DFT results

Calculations on Fe7Co (space group Im-3m) with r2SCAN yield a density ρ of 8.09 g/cc, a decomposition energy ΔEd (compound minus competing phases) of 8 meV/atom, a cohesive energy of 4.73 eV per atom and a DOS at EF of 0.74 per eV per atom.
Calculations on cobalt(III) oxyfluoride (space group P2_1) with r2SCAN+U yield a density ρ of 5.07 g/cc and a decomposition energy ΔEd (compound minus competing phases) of 115 meV/atom.
Calculations on NaAu3O4 (space group C2/m) with r2SCAN yield a density ρ of 9.35 g/cc, a decomposition energy ΔEd (compound minus competing phases) of 39 meV/atom and a cohesive energy of 3.31 eV per atom.
Calculations on Li3Ni5O10 (space group P1) with r2SCAN+U yield a density ρ of 4.76 g/cc and a decomposition energy ΔEd (compound minus competing phases) of 40 meV/atom.
Calculations on Ta3Al2C (space group P4_132) with r2SCAN yield a density ρ of 11.50 g/cc, a decomposition energy ΔEd (compound minus competing phases) of -3 meV/atom, a cohesive energy of 6.97 eV per atom and a DOS at EF of 0.28 per eV per atom.
With r2SCAN, we obtain for YNi4B (space group P6/mmm) a density ρ of 7.62 g/cc, a decomposition energy ΔEd (compound minus competing phases) of -22 meV/atom, a cohesive energy of 5.28 eV per atom and a DOS at EF of 0.38 per eV per atom.
Calculations on 1T-chromium diselenide with r2SCAN+rVV10 yield a density ρ of 5.74 g/cc, a decomposition energy ΔEd (compound minus competing phases) of 43 meV/atom, a cohesive energy of 3.70 eV per atom and a DOS at EF of 0.49 per eV per atom.
Calculations on Pb3SnTe4 (space group Pm-3m) with r2SCAN+rVV10 yield a density ρ of 7.72 g/cc, a decomposition energy ΔEd (compound minus competing phases) of 5 meV/atom and a cohesive energy of 3.28 eV per atom.